Crystal; Space group; Theory; Result
orthorhombic CaAg2SiTe4; I222, orthorhombic; r²SCAN+rVV10; "colour CIELAB (L*) 65; colour CIELAB (a*) 0.00; colour CIELAB (b*) -5; colour CIELAB (C*) 5"
monoclinic La2YScBi4; P2/m, monoclinic; r²SCAN+rVV10; "unscreened plasma energy of free electrons 1.72 eV; least unscreened plasma energy over polarisations 1.66 eV; lowest plasmon 13.37 eV; sunlight absorbed by an opaque piece 57 %; daylight through a 10 nm film 32 %; width of hyperbolic range 0.00 eV"
Co2Ti3Nb(PO4)6; R3; r²SCAN+U; "bulk over shear modulus 2.32; longitudinal sound speed 7.76 km/s; transverse sound speed 4.06 km/s; mean sound speed 4.54 km/s; Debye temperature 583 K; minimum lattice thermal conductivity 1.6 W/(m K)"
rhombohedral Cs3Rb4NaCl8; R-3m, rhombohedral; r²SCAN+rVV10; distance to the next valence band 0.00 eV
Hf2ZrNi2; P4/mbm; r²SCAN; "unscreened plasma energy of free electrons 2.93 eV; least unscreened plasma energy over polarisations 2.39 eV; lowest plasmon 15.43 eV; plasmonic quality −ε1/ε2 at 633 nm 0.33; sunlight absorbed by an opaque piece 37 %; daylight through a 10 nm film 23 %"
hexagonal NaHgSb; P63mc, hexagonal; HSE; theoretical band gap 0.00 eV
hexagonal Zr2NiSb2; P63/mmc, hexagonal; r²SCAN; "interband ε2 (3 eV) 12; interband ε2 (5 eV) 11"
CoRh2; P-3m1; r²SCAN; "colour CIELAB (L*) 90; colour CIELAB (a*) 0.00; colour CIELAB (b*) 3; colour CIELAB (C*) 3"
LaMgCu; C2/m; r²SCAN; bulk modulus 46 GPa
K3V2Br2F5; I4/mmm; r²SCAN+U; "energy above hull 39 meV/atom; density 3.56 g/cm³"
triclinic C4H3BrO4; P-1, triclinic; r²SCAN+rVV10 shifted to the HSE06 gap; "onset of direct absorption at 1 per μm 3.91 eV; theoretical onset above band gap 0.06 eV; onset of direct absorption at 10 per μm 4.00 eV; direct absorption at 589 nm 0.00 per μm; efficiency of an ideal solar cell 0.5 μm thick by direct absorption 0.1 %"
tetragonal Sr2CaGeN; P4/mmm, tetragonal; r²SCAN+rVV10; states at the Fermi level 0.60 per eV per atom